First-principles data

[r²SCAN] bixbyite diindium trioxide [Ia-3], Na-on-In substitution (NaIn), defect charge 0, In site with CN = 6, host d(In–O) = 2.13–2.23 Å (remark: such values missed their lab check, which had only other elements): initial-state In 3d BE shift vs. the perfect crystal (avg. of 4 atoms, 3.2 Å from defect center) = -0.23 eV, initial-state In 3d BE shift vs. the perfect crystal (avg. of 2 atoms, 3.4 Å from defect center) = 0.18 eV, In 3d EB(defective) − EB(pristine) in the initial-state picture for an atom 3.9 Å from the defect centre = -0.17 eV
[HSE06 ΔSCF on r2SCAN+rVV10 geometries] α-cristobalite SiO2(101) with 4.9 single silanols per nm², N atom (in C4H15HfN2O3Si; bonded to 2 C and Si) of the adsorbed product of the step Hf-O-H* + SiH(NMe2)3 → Hf-O-SiH(NMe2)2* + HNMe2 (earlier: HfCl4 binds at O-H and loses Cl as HCl, then H2O replaces the grafted group's Cl with OH, releasing HCl (three times)), coverage 0.61 per nm² (remark: not checked against measurements; the product may have lower forms): chemical shift ΔEb of the N 1s core level relative to N with 2 C and one Si as bonded neighbours in an isolated HSi(NMe2)3 molecule = 0.54 eV
[HSE06] monoclinic hafnium(IV) oxide [P2_1/c], Si-on-Hf substitution (SiHf), charge -1, spin 1/2, about C1 symmetry, nucleus: O with 3 Hf at 2.07 to 2.13 Å, 2.76 Å from the atom with the most spin: smallest-magnitude principal value of the ¹⁷O hyperfine tensor = -40.7 MHz, ¹⁷O principal hyperfine coupling constant (middle by magnitude) = -40.9 MHz, ¹⁷O A-tensor eigenvalue of largest magnitude = -54.9 MHz, core contribution to the ¹⁷O Fermi contact term = 2.98 MHz
[RPBE//rev-vdW-DF2] HCO adsorbed on the Al/Ir termination of IrAl(110) (remark: the same calculation in rev-vdW-DF2 missed its lab check): formation energy referenced to gas-phase CH4, H2O and H2 = 1.61 eV